DFT results

compound	symmetry	case	theory	result
rhombohedral MgTiN₂	R3̄m, No. 166	-	DFT-r2SCAN	elongation of the Wulff shape 1.01; flatness of the crystal's equilibrium form 1; Wulff area ratio A_{hkl}/A_total for the dominant form 100 %; average surface energy of the equilibrium crystal shape 1.21 J/m^2; sphericity Ψ of the equilibrium particle shape 0.81
rhombohedral Zr₂NiAl₃ (011̄5) surface	R3̄m, No. 166	-	r²SCAN+rVV10	surface energy σ 2.22 J/m^2
tetragonal Sc₄In₂O	I4/mmm, No. 139	-	DFT-r2SCAN	net spin moment 0.00 Bohr magnetons per atom
tetragonal Na₂SnBi	P4/mmm, No. 123	-	r²SCAN+rVV10	net spin moment 0.00 Bohr magnetons per atom
cubic Er₂HgS₄	Fd3̄m, No. 227	-	r²SCAN+rVV10	volume per atom 24.6 Å³/atom
orthorhombic ordered Mg₀.₂₅Cd₀.₇₅S (120) surface	Pmn2₁, No. 31	-	r²SCAN+rVV10	surface energy σ 0.60 J/m^2
SrNi3Ge2	P63/mmc	(0001) surface, slab: large	DFT-r2SCAN	O adsorption energy (r2SCAN) -1.37 eV
calcite-type VBO3	R-3c	(10-14) surface	DFT-r2SCAN	VBM depth below vacuum 5.26 eV